Computed values

Mo₄STe₇ (space group P3m1, trigonal) (strained +2.25% in shear between [11̄00] and [112̄0]) was studied in LAK (remark: doubtful: the gap is so narrow that the bands may be crossed or inverted), where its theoretical smallest direct gap equals 0.069 eV.
Within PBE+D3, In₂PAs (space group P4̄m2, tetragonal) (+3% axial strain in the [100] direction) (remark: doubtful: the gap is so narrow that the bands may be crossed or inverted) is found to have a theoretical smallest direct gap of 0.048 eV.
CsNaSe (space group F-43m) was studied in GW (G0W0@LDA), where its theoretical smallest direct gap equals 3.003 eV.
Within HSE06@PBE, SnGeSi₂O₈ (space group Pm, monoclinic) (-1.5% biaxial strain parallel to (100)) is found to have a theoretical smallest direct gap of 4.537 eV.